First-principles data

r²SCAN+rVV10 with HSE06 band edges predicts that aluminum-site scandium (ScAl) in ordered AlSb0.5As0.5 (No. 115) (an ordered alloy) has an only stable charge of 0.00 e.
r²SCAN gives an O atom (bonded to 4 In; 3.42 Å from the defect) at an O vacancy (charge +2; the missing O was bonded to 2 In and 1 Zn; nearest metals Zn at 2.2 Å, In at 2.3 Å, In at 2.9 Å, Ga at 3.0 Å and In at 3.6 Å) in non-crystalline In–Ga–Zn oxide with [In]:[Ga]:[Zn] = 10:1:1 (remark: not checked against measurements; a learned potential made the glass; without the cell's charged background, about 0.2 eV higher per unit of positive charge; with the core hole its sign may differ) an initial-state O 1s binding-energy shift (relative to its element's mean in the defect-free film) of 0.53 eV and an initial-state O 1s binding-energy shift (relative to the same atom without the defect) of 0.18 eV.
r²SCAN with half a core hole gives an O atom (of a hydroxyl; neighbours In at 2.18 Å (which has 6 O), In at 2.20 Å (6 O), In at 2.24 Å (6 O); H at 1.022 Å; 1.02 Å from the defect) at interstitial H (charge +1; as a hydroxyl; nearest metals In at 2.4 Å, In at 2.4 Å, In at 2.8 Å, In at 2.9 Å and In at 2.9 Å) in amorphous indium gallium oxide with an atomic In:Ga ratio of 3:1 (1 eV broadening, energy scale calibrated to ZnO's measured peak) (remark: not checked against measurements; a learned potential made the glass) a peak cross-section of the O K-edge absorption (1st of 2 peaks) of 0.81 Mb and a peak cross-section of the O K-edge absorption (2nd of 2 peaks) of 1.56 Mb.
PBE0-D3(BJ)//ωB97X-D3(BJ) predicts that the reactant complex of the gas-phase protolysis Ti(N(CH3)2)2Cl2 + CH3OH → Ti(N(CH3)2)2(CH3O)Cl + HCl (singlet) (remark: not checked against measurements) has an enthalpy at 298 K relative to the separated reactants of -35.5 kJ/mol.
HSE gives Sn on C's site next to a vacancy of C in C (Fd-3m) (charge -1, spin 1/2, about C2h symmetry, nucleus: C with 4 C at 1.52 to 1.56 Å, 1.52 Å from the atom with the most spin, mean of 4 alike) an isotropic ¹³C hyperfine coupling a of -8.59 MHz, an axial ¹³C hyperfine coupling b (A∥ = a + 2b) of 1.31 MHz, a net spin on the atom (in its Voronoi cell) of 0.003 electrons, a net s spin on the atom (in its PAW sphere) of -0.001 electrons and a net p spin on the atom (in its PAW sphere) of 0.001 electrons.
ωB97X-D3(BJ) gives the product complex of the gas-phase protolysis Nb((CH3)3CN)(N(CH3)2)3 + H2O2 → Nb((CH3)3CN)(N(CH3)2)2(OOH) + HN(CH3)2 (singlet) a Nb-N distance (bond that the reaction breaks) of 3.77 Å, a Nb-N Mayer bond order (bond that the reaction breaks) of 0.03, a H-O distance (bond that the reaction breaks) of 3.20 Å, a H-O Mayer bond order (bond that the reaction breaks) of 0.00, a Nb-O distance (bond that the reaction forms) of 1.98 Å and a Nb-O Mayer bond order (bond that the reaction forms) of 1.12.
rev-vdW-DF2 gives the band of the Si-O stretch of OH bonded to Si (mixed with the bend of OH bonded to Si; motion of the slab's own bonds; the higher in wavenumber of 2 such; 5 modes per cell) at the reacting site before the step B-O-H* + HfCl4 → B-O-HfCl3* + HCl (earlier: BCl3 binds at O-H and loses Cl as HCl, then H2O replaces the grafted group's Cl with OH, releasing HCl (twice)) on Q³ α-cristobalite SiO2(101) surface (4.9 SiOH nm⁻²) (1.6 nm² cell) a mean length of the stretching bonds of 1.634 Å.
r²SCAN predicts that Si on Zr's site next to Sr on Zr's site in monoclinic ZrO2 (P21/c) (charge -2) (remark: such values missed their lab check) has an initial-state O 1s binding-energy shift from the perfect crystal (one atom 0.5 Å from the defect's centre) of -0.48 eV, an initial-state O 1s binding-energy shift from the perfect crystal (one atom 2.7 Å from the defect's centre) of 0.26 eV, an initial-state O 1s binding-energy shift from the perfect crystal (one atom 2.8 Å from the defect's centre, the lower in value of 2 sorts there) of -0.79 eV, an initial-state O 1s binding-energy shift from the perfect crystal (one atom 2.8 Å from the defect's centre, the higher in value of 2 sorts there) of -0.41 eV, an initial-state O 1s binding-energy shift from the perfect crystal (one atom 2.9 Å from the defect's centre, the lower in value of 2 sorts there) of -0.93 eV and an initial-state O 1s binding-energy shift from the perfect crystal (one atom 2.9 Å from the defect's centre, the higher in value of 2 sorts there) of 0.19 eV.
rev-vdW-DF2 on r²SCAN+rVV10 geometries gives one NO molecule in organosilicate glass (SiCOH) with one methyl group to each Si (modelled as Si22C22O33H66) (at one cell's bottleneck, centred 1.68 Å from the nearest atom of the undisturbed glass, closest contact O to H 2.50 Å) (remark: not checked against measurements; the glass is a bond-switching model; the search can miss sites where the gas takes an electron or reacts; what the saddle joins is unconfirmed; one of the path's saddles is unconfirmed, so the barrier may be too low; a lower path may be missing; the top is approximate, as no saddle converged) a barrier to permeation (highest point of the easiest path through the glass, relative to the free gas) of 0.13 eV and a barrier to diffusion (highest point of the easiest path through the glass, relative to the lowest site) of 0.39 eV.
r²SCAN+rVV10//rev-vdW-DF2 predicts that adsorbed Mo(CH2CHCHCH2)3 on Mo(110) with preadsorbed O at 9.1 atoms/nm² (1.75 nm² cell) (remark: the same calculation in rev-vdW-DF2 missed its lab check on clean surfaces) has an adsorption energy (negative if bound) of -3.14 eV.
binary-encounter-Bethe (BEB) theory on G0W0 levels//ωB97X-D3(BJ) predicts that gaseous SbOBr3 (name: tribromooxoantimony) (remark: not checked against measurements) has a total electron-impact ionization cross section at 100 eV of 16.6 Å², a total electron-impact ionization cross section at 200 eV of 12.6 Å², a total electron-impact ionization cross section at 500 eV of 7.19 Å² and a total electron-impact ionization cross section at 1000 eV of 4.29 Å².
ωB97M-V/SMD//B3LYP-D4 with no outer waters and a literature proton hydration energy predicts that the aqueous equilibrium [Sr(C2H4NO2)(H2O)7]⁺ ⇌ [Sr(C2H4NO2)(OH)(H2O)6] + H⁺ (ligand, in any protonation state: glycinate) (remark: this method missed its lab check; the method's mean absolute error on like measurements is 4.1 log units) has a pKa at 25 °C of 16.8 and a standard Gibbs energy of reaction at 25 °C of 95.7 kJ/mol.
RPBE//r²SCAN+rVV10 predicts that initially bare Ag(111), after adsorbing 4.6 F per nm² (0.86 nm² cell) (remark: r2SCAN+rVV10 missed its lab check on level shifts) has a work function of 5.70 eV and a change in work function from the unmodified surface of 1.44 eV.
LAK on r²SCAN geometries gives an O atom (neighbours Ga at 1.84 Å (which has 4 O), Zn at 1.91 Å (4 O), Zn at 1.97 Å (5 O), In at 2.63 Å (4 O); H at 2.05 Å; 2.05 Å from the defect) at an O vacancy with one H 3.1 Å away (charge -1; as H on metal; the missing O was bonded to 1 In, 2 Ga and 1 Zn; the metals nearest to the vacant site are Zn at 1.6 Å, In at 2.0 Å, Ga at 2.3 Å, In at 3.2 Å and Ga at 3.4 Å) in low-density amorphous InGaZnO4 (5.24 g/cm³) (remark: such values missed their lab check; a learned potential made the glass; it may ionize in a larger cell; metals trap two of the electrons, and in HSE06 such forms are almost never as stable as charge +1; the sign means little, as η is near 1) a quadrupole coupling C_Q of ¹⁷O of 2.84 MHz and a field-gradient asymmetry η of 0.95.
r²SCAN gives an O atom (bonded to 3 Ga; 3.42 Å from the defect) at an O vacancy holding one H (charge -1; as H on metal; the missing O was bonded to 3 Ga; nearest metals Ga at 1.7 Å, Ga at 1.8 Å, Ga at 2.2 Å, In at 3.2 Å and Ga at 3.4 Å) in amorphous indium gallium oxide with an atomic In:Ga ratio of 1:5 (remark: such values missed their lab check; a learned potential made the glass; metals trap two of the electrons, and in HSE06 such forms are almost never as stable as charge +1) a quadrupole coupling C_Q of ¹⁷O of 5.02 MHz and a field-gradient asymmetry η of 0.70.
PBEsol on HSE06 geometries gives Si on C's site next to interstitial O in 4H-SiC (P63mc) (4H polytype, charge +1, spin 1/2, on the quasi-cubic site of C, about C1 symmetry) (remark: this charge is never the stable one) a net spin on all the C atoms of 0.30 electrons, a net spin on all the O atoms of 0.07 electrons and a net spin on all the Si atoms of 0.63 electrons.